Computed values

Y2PdPtAs2 (space group Pmc21) | PBEsol | volume per atom: 19 Å^3/atom
Ca3Au4Ge2 (space group C2/m), (110) surface, 8.2 Å film | PBEsol | vacuum work function: 3.4 eV